Simulation summary

ZrTi2HfO8 (#82) by r²SCAN (remark: doubtful) -> formation energy -3.54 eV/atom
Al3N2As (Cmc21) by HSE06 -> formation energy -1.06 eV/atom
PbSnGa2Au5 (#8) by PBEsol -> formation energy -0.15 eV/atom
rubidium hexafluoroscandate (Rb3ScF6) (#225) by SevenNet-0 (machine-learned potential) -> formation energy -3.26 eV/atom